Simulation summary

When a Ge vacancy near the SiO₂/Si₀.₇₅Ge₀.₂₅(110) interface (Si₀.₇₅Ge₀.₂₅ strained to Si) (2.6 Å into the Si0.75Ge0.25 from interface 2, at a site bonded to 4 Si, Fermi level at the VBM of Si0.75Ge0.25, against Ge) is calculated with r2SCAN (remark: one site in one model; not checked against measurements), the formation energy of the defect with charge q = -1 is 3.84 eV and the formation energy of the defect with charge q = -2 is 4.58 eV. When an N vacancy near the interface of Al2SiO5 on GaN(0001) (6.2 Å into the GaN from interface 2, the N face, (000-1), of GaN against Al2SiO5, at a site bonded to 4 Ga, Fermi level at the VBM of GaN, against N2 molecules) is calculated with HISS (remark: one site in one model; not checked against measurements), the formation energy of the defect with charge q = +3 is -0.50 eV, the formation energy of the defect with charge q = +2 is 0.38 eV, the formation energy of the defect with charge q = +1 is 1.13 eV, the formation energy of the defect with charge q = 0 is 4.61 eV and the formation energy of the defect with charge q = -1 is 8.16 eV. When an O vacancy holding one H in amorphous Sn-Zn oxide (Sn:Zn = 2:1) (mean over sites, Fermi level at the conduction band minimum, against ½O2 and ½H2) is calculated with r2SCAN (remark: a learned potential made the glass; not checked against measurements), the formation energy at charge +1 is 2.71 eV. We ran rev-vdW-DF2 on CHOH adsorbed on Ru(0001) precovered with 3.1 Me-amd per nm² (1.59 nm² cell, Me-amd: N,N'-dimethylacetamidinate) (remark: this method missed its lab check on clean surfaces; an adsorbed state may be short-lived) and found that its E_f [CH₄(g)/H₂O(g)/H₂(g) reference] is 1.44 eV. When O interstitial in amorphous Ga₂O₃ (at a site where it rests at charge 0 as a peroxide ion, with O bonded to Ga at 1.93 Å, Ga at 1.95 Å, and O bonded to Ga at 1.93 Å, Fermi level at the conduction band minimum, against ½O2) is calculated with HSE06 (remark: a learned potential made the glass; not checked against measurements, and a related check on crystals missed; a single hole may be bound too weakly; one site in one model; includes a lasting rearrangement of the glass), the formation energy at charge -1 is -0.23 eV. We ran HISS on an O vacancy near the interface of amorphous Al2O3 on ZnO(11-20) (2.3 Å into the amorphous Al2O3 from interface 2, at a site bonded to 3 Al, Fermi level at the VBM of ZnO, against O2 molecules) (remark: one site in one model; not converged with the cell's size; not checked against measurements) and found that its formation energy of the defect with charge q = +1 is 2.82 eV and its formation energy of the defect with charge q = 0 is 6.11 eV. When interstitial-type O defect near the boundary of non-crystalline HfO₂ on non-crystalline Al₂O₃ (0.9 Å into the amorphous HfO2 from interface 1, bonded to 1 Hf + 1 O at charge +2, bonded to 2 Al + 1 Hf at charge -2, Fermi level at the VBM of amorphous HfO2, against O2 molecules) is calculated with HSE06 (remark: one site in one model; includes a wider rearrangement of the stack; not converged with the cell's size; not checked against measurements), the formation energy of the defect with charge q = +1 is -0.61 eV and the formation energy of the defect with charge q = 0 is 1.03 eV. When Cl interstitial in amorphous In₂O₃ (relative to ½Cl₂ with E_F at the conduction band minimum, for a site whose q = -1 configuration is chloride, Cl bridging two In atoms at 2.48 and 2.82 Å) is calculated with HSE06 (relaxed in HSE06) (remark: a learned potential made the glass; not checked against measurements; one site in one model), the formation energy at charge -1 is -1.15 eV. When NH₂ on Cp-precovered Ir(111) (1.9 Cp/nm²) (supercell area of 1.61 nm²) is calculated with RPBE//rev-vdW-DF2 (remark: the same calculation in rev-vdW-DF2 missed its lab check on clean surfaces; the layer rearranges into a lower form than its reference), the formation energy referenced to gas-phase NH₃ and H₂ is 0.40 eV. When CH2OH adsorbed on Rh(111) precovered with 1.3 hfac per nm² (1.57 nm² cell, hfac: hexafluoroacetylacetonate) is calculated with optB88-vdW//rev-vdW-DF2 (remark: the same calculation in rev-vdW-DF2 missed its lab check on clean surfaces), the E_f [CH₄(g)/H₂O(g)/H₂(g) reference] is 0.49 eV. When CH3N(CH2)CH3 adsorbed on Al/Ru-terminated RuAl(110) is calculated with r2SCAN+rVV10//rev-vdW-DF2 (remark: the same calculation in rev-vdW-DF2 missed its lab check; the slab's lower magnetic state isn't used), the E_f [CH₄(g)/NH₃(g)/H₂(g) reference] is 2.11 eV. When an O vacancy in the interface region of SiO₂ on relaxed Si₀.₂₅Ge₀.₇₅(001) (a-SiO₂, distance to interface 1: 4.0 Å, site coordination: 2 Si, E_F = E_VBM(Si₀.₂₅Ge₀.₇₅), reference: O₂ molecule) is calculated with r2SCAN (remark: one site in one model; not checked against measurements), the formation energy of the defect with charge q = +1 is 8.52 eV and the formation energy of the defect with charge q = 0 is 5.60 eV. We ran RPBE//rev-vdW-DF2 on atomic O adsorbed on Mo(321) precovered with 7.8 O per nm² (1.67 nm² cell) (remark: the same calculation in rev-vdW-DF2 missed its lab check on clean surfaces; the layer rearranges into a higher form than its reference, and a lower one may exist) and found that its formation energy referenced to gas-phase H₂O and H₂ is -0.98 eV. We ran HISS on a near-interface carbon interstitial in SiO₂/4H-SiC(1-100) (1.0 Å into the amorphous SiO2 from interface 1, bonded to 1 C + 1 O at charge +2, bonded to 1 O at charge -2, Fermi level at the VBM of 4H-SiC, against graphite) (remark: one site in one model; includes a wider rearrangement of the stack; its rebonding leaves an atom further out short of a bond; not checked against measurements) and found that its formation energy of the defect with charge q = +1 is -0.65 eV, its formation energy of the defect with charge q = 0 is 1.29 eV, its formation energy of the defect with charge q = -1 is 4.34 eV and its formation energy of the defect with charge q = -2 is 8.27 eV. We ran optB88-vdW//rev-vdW-DF2 on Ni(PF₃)(ads) on Ni₂Al₃(10-11) with Al termination (remark: the same calculation in rev-vdW-DF2 missed its lab check) and found that its formation energy w.r.t. Ni(s) + HF(g) + PH₃(g) + H₂(g) is -3.30 eV. When F_i in a melt-quenched a-InGaZnO₄ model, dT/dt = -3 K/ps during the quench (site hosting it as a fluoride ion at q = -1, F bound to Ga, Zn and In at 2.00, 2.13 and 2.30 Å respectively, Fermi energy at the conduction band edge, ½F₂ reference) is calculated with r2SCAN (remark: a learned potential made the glass; not checked against measurements; one site in one model; includes a lasting rearrangement of the glass), the formation energy at charge -1 is -3.45 eV.